Calculated properties

Calculations on the initial uptake of bis(ethylcyclopentadienyl)ruthenium after the inhibitor (tert-butyl)(dimethylamino)dimethylsilane (100 Pa; a layer with a one-molecule gap in each cell wherever it stays, which leaves SiOCH with none) on bare Cu(111) vs. methylated a-SiO<sub>2</sub> as a SiOCH model (2.8 nm⁻² Si-CH<sub>3</sub>, 1.4 nm⁻² OH) (precursor at 10 Pa) with transition-state theory on r2SCAN+rVV10 (no better than guessing on published processes) (remark: this method missed its lab check on sticking probabilities; first steps on ideal surfaces, not a film's selectivity; one patch of a glass that a learned potential made; the limits are for a further step that takes 1 s or no time; the slab may have a lower form; this approach missed its lab check on selectivity; uptake on Cu(111) may be too high; uptake on SiOCH may be too high) yield a lower limit of log10 of the uptake-rate ratio Cu(111)/SiOCH at 150 °C of 16.4 and an upper bound of log_10(r_Cu(111)/r_SiOCH), r = uptake rate, at 150 °C of 22.8.